{"compound": "Ta₄Nb₃C₇", "space_group": "#166", "method": "PET-MAD-S 1.6 (machine-learned potential)", "shear modulus (Hill average) [GPa]": 131.7, "Young's modulus (Hill average) [GPa]": 332.6, "elastic constant C11 [GPa]": 402.5, "elastic constant C12 [GPa]": 121.0, "elastic constant C13 [GPa]": 177.7, "elastic constant C33 [GPa]": 343.8}